a-SiO2 slab with 4.1 surface OH per nm², tetrakis(dimethylamido)hafnium adsorbed on a full inhibitor layer of butylphosphonic acid (bound by BuPO3H2 + OH* → PC4H10O3* + H2O; 3.4 per nm²), 1.45 nm² supercell | transition-state theory on ωB97M-V//r²SCAN+rVV10 (remark: not checked against measurements; one patch of a glass that a learned potential made; the slab has a lower form; with estimated vibrations) | log10(k_des/s⁻¹) for molecular desorption at 150 °C: 11.1 | log10(k_des/s⁻¹) for molecular desorption at 250 °C: 12.6